First-principles data

crystal & space group & functional & remark & energy relative to the composition-weighted average of CuBiSF2 and CuSbSF2 in their Cmcm forms [meV atom⁻¹] \\
\hline
BiCu2SbS2F4 & No. 38 & rSCAN & doubtful: it includes the strain energy of another functional's geometry & 7.206 \\